{"compound": "TiSSe", "space_group": "P-3m1, #164", "method": "GGA-PBE", "electronic density of states at the Fermi level N(EF) [states/eV per atom]": 0.283}
{"compound": "NaCl-type AlP", "method": "r²SCAN", "electronic density of states at the Fermi level N(EF) [states/eV per atom]": 0.299, "⟨vF⟩ [10⁵ m/s]": 6.383, "Hill-averaged shear modulus GH [GPa]": 54.75, "E_VRH [GPa]": 140.9, "ΔE relative to the WZ phase [meV/atom]": 363.4, "ν (Hill average)": 0.287}